Simulation summary

At the r²SCAN+rVV10 level, the neutral point defect v_V in VMnC2 (P-6m2, No. 187) (36-atom simulation cell, with respect to the elemental phases) (remark: doubtful: it includes the strain energy of another functional's geometry) shows a formation energy of 4.36 eV.